Computed values

SnAl₂Cd₃O₈ (Cm), neutral cadmium vacancy defect (site 2 of 3), supercell size: 28 atoms, reference: pure elements by MACE-MPA-0 (machine-learned potential) -> defect formation energy 4.47 eV
YKOS (Pmm2), neutral yttrium antisite on the potassium site, supercell size: 32 atoms, reference: pure elements by DFT (PBEsol) -> defect formation energy -0.33 eV
RuCuAl4 (I422), neutral Ru-on-Cu antisite, 24-atom cell, from the pure elements by PET-OMAD-S (machine-learned potential) -> defect formation energy -0.28 eV
NiCoFe (Imm2), neutral interstitial boron atom, supercell size: 27 atoms, reference: pure elements by r2SCAN meta-GGA (remark: doubtful: it includes the strain energy of another functional's geometry) -> defect formation energy 1.82 eV
PbAl₅Ba₅ (P-6m2), neutral barium vacancy defect (14-fold site), supercell size: 33 atoms, reference: pure elements by DFT (PBE) -> defect formation energy 1.50 eV
MoHfC (Pnma), neutral molybdenum vacancy defect, supercell size: 24 atoms, reference: pure elements by MACE-MPA-0 (machine-learned potential) -> defect formation energy 3.12 eV
Al₂CS (R3m), neutral aluminum vacancy defect (3-fold site), supercell size: 28 atoms, reference: pure elements by SCAN (remark: doubtful: it includes the strain energy of another functional's geometry) -> defect formation energy 5.56 eV
zinc-blende Si₀.₅Ge₀.₅, neutral silicon vacancy defect, supercell of 32 atoms, under germanium-rich conditions by DFT (PBE) (remark: doubtful: it includes the strain energy of another functional's geometry) -> defect formation energy 2.59 eV